Computed values

Within GLLB-SC, tetragonal SiS2 (I-42d) (-1.6% biaxial strain in the (100) plane) is found to have a computed smallest direct gap of 5.224 eV.
tetragonal LaBi2O4Br (No. 123) (uniaxial [100] strain of +0.8%) was studied in vdW-DF3-opt1, where its computed smallest direct gap equals 1.518 eV.